{"compound": "hydrogen iodide", "space_group": "P213", "method": "r2SCAN+rVV10", "computed band gap [eV]": 4.39}
{"compound": "WOClF", "space_group": "Immm", "method": "r2SCAN+rVV10", "computed band gap [eV]": 0.00}